C2H6N4Se2 (P21/c), at 1.5 GPa by r2SCAN+D3(BJ)-ATM -> V/N 10.6 Å³/atom
Pb<sub>3</sub>HgTe<sub>4</sub> (P4/mmm) by HSE06 (remark: doubtful: it includes the strain energy of another functional's geometry) -> heat of formation -0.33 eV per atom